decomposition of surface-bound RuO(C2H5)F3 to surface-bound RuO(C2H4)F3 and hydrogen adatom on Ru(0001); RPBE//rev-vdW-DF2 (remark: this method puts whole depositions too far uphill); ΔE_r (each adsorbed species calculated separately): 0.09 eV
MoCl5_ads + AlH2_ads → MoCl4_ads + AlH2Cl_ads over Mo(110); optB88-vdW//rev-vdW-DF2 (remark: this method puts whole depositions too far uphill); ΔE_r (each adsorbed species calculated separately): -1.22 eV